First-principles data

Compound, System, Functional, Remark, "Energy of removal at the most favourable site found, using surface ligands where any are needed [eV]"
Si(111):H (one H atop each top-layer Si atom) at an added H coverage of 6.9 per nm², "removal of one surface atom as SiH4(g), 1.15 nm² slab cell", HSE06//r2SCAN+rVV10, "not checked against measurements; a rebuilt layer, which a real surface needn't reach; an upper bound", 1.00
"Cu(110) surface carrying 16.7 adsorbed bromine atoms per nm², with no termination before adsorption", "removal of one surface atom as CuBr2(g), 0.72 nm² slab cell", rev-vdW-DF2//r2SCAN+rVV10, "not checked against measurements; a rebuilt layer, which a real surface needn't reach; an upper bound; r2SCAN+rVV10's magnetism here may be an artefact", 1.73
"initially bare amorphous HfO2, after adsorbing 7.5 HBr per nm²", "removal of one surface atom as H2O(g), 1.20 nm² cell", RPBE//r2SCAN+rVV10, "not checked against measurements; a rebuilt layer, which a real surface needn't reach; an upper bound; one patch of a glass that a learned potential made", 0.66
"Al(100) surface carrying 12.6 adsorbed fluorine atoms per nm², with no termination before adsorption", "removal of one surface atom as Al(g), 1.27 nm² slab cell", r2SCAN+rVV10, "not checked against measurements; a rebuilt layer, which a real surface needn't reach; an upper bound", 4.29
α-Al2O3(0001) following HCl adsorption on the bare surface to θ = 15.3 nm⁻², "removal of one surface atom as H2O(g), 1.37 nm² slab cell", RPBE//r2SCAN+rVV10, "not checked against measurements; a rebuilt layer, which a real surface needn't reach; an upper bound", 0.91
"Si0.5Ge0.5(100)-(2×1) with one H on each dimer atom, after exchanging 3.3 H per nm² for Br", "removal of one surface atom as SiBr(g), 1.23 nm² slab cell", HSE06//r2SCAN+rVV10, not checked against measurements; an upper bound; one random arrangement of the alloy, 5.52
initially bare wurtzite-structure ZnO(10-10) in which each of 1.5 O per nm² has been replaced by 2 Cl, "removal of one surface atom as ZnCl2(g), 1.34 nm² slab cell", rev-vdW-DF2//r2SCAN+rVV10, not checked against measurements; an upper bound, 3.30